First-principles data

TiTaCu2 [P-6m2]
functional: r2SCAN
mean atomic volume: 15 Å³ per atom